(0001) surface of β-Si3N4 bearing 6.0 NH2 and 6.0 NH per nm², recoil ejection of NH from the surface, one run with NH recoiling as a unit at an initial 11.26 eV along the outward normal, bound to the surface by 2 N–Si bonds, its N starting 2.35 Å below the uppermost atom, 1.50 nm² supercell at 0 K
functional: r²SCAN molecular dynamics
rise of the NH (at 71.56 fs): 3.53 Å
rise of the NH (at 98.56 fs): 4.01 Å
rise of the NH (at 124.04 fs): 4.51 Å